First-principles data

We ran DFT (r2SCAN) on Ce2Fe2O5S2 [#139] and found that its mean spins with what they induce (Fe) is 5 μB.

When copper magnesium bromide (CuMgBr4) [#12] is calculated with r2SCAN+rVV10 shifted to the HSE06 gap, the refractive index at long wavelengths is 2.19, the electronic permittivity is 4.80, the refractive index at 589 nm is 2.13, the birefringence at long wavelengths is 0.117, the birefringence at 589 nm is 1.258 and the onset of direct absorption at 1 per μm is 1.65 eV.